Calculated properties

compound  case  functional  remark  ¹¹⁵In quadrupolar coupling constant C_Q [MHz]  quadrupole asymmetry parameter η
amorphous InGaZnO4 (cooled at 270 K/ps)  In atom (neighbours O at 2.04, 2.06, 2.08 and 2.14 Å; nearest metal Ga at 2.87 Å; 2.43 Å from the defect) at an O vacancy (charge +2; the missing O was bonded to 2 In and 1 Ga; nearest metals Ga at 1.9 Å, In at 2.4 Å, In at 2.6 Å, Ga at 3.5 Å and Ga at 3.5 Å)  HSE06 on r2SCAN geometries  such values missed their lab check, which had only other elements; a learned potential made the glass  302  0.62